{"formula": "DyLaO2Cl2 (001)", "sg": "#129", "xc": "r2SCAN+rVV10", "surface energy [J/m2]": 0.4}
{"formula": "NbMg2N3", "sg": "#14", "xc": "r2SCAN", "density [g/cm³]": 4.83, "energy above competing phases [meV/atom]": 11, "cohesive energy [eV/atom]": 5.27}
{"formula": "GaIn2ScO6", "sg": "#33", "xc": "r2SCAN", "magnetic moment [μB/atom]": 0.0}
{"formula": "strontium orthostannate", "sg": "#55", "xc": "RPBE", "adsorption energy of H by RPBE [eV]": -0.03}
{"formula": "Cr3Bi2O12", "sg": "#15", "xc": "r2SCAN+rVV10", "density [g/cm³]": 5.67, "cohesive energy [eV/atom]": 4.67}
{"formula": "ullmannite-type IrBiSe", "xc": "r2SCAN", "density [g/cm³]": 12.49, "energy above competing phases [meV/atom]": -73, "cohesive energy [eV/atom]": 4.29, "measured": "density 12.82 g/cm³ (pyrite type, 298 K, ordered, X-ray density)"}
{"formula": "TaCeBaKO6", "sg": "#216", "xc": "HSE06", "calculated least direct gap [eV]": 3.90, "calculated band gap with spin-orbit coupling [eV]": 3.78}
{"formula": "CoMgS2", "sg": "#122", "xc": "r2SCAN", "density [g/cm³]": 2.99, "energy above competing phases [meV/atom]": 60, "cohesive energy [eV/atom]": 4.12}